Calculations on Pb4CdTe2Se3 (Cm) with GGA-PBEsol yield a volume of 29.5 Å³ per atom.
With PBE0, we obtain for ordered Sc0.4Ga0.4In0.2N (Immm) a volume of 10.8 Å³ per atom.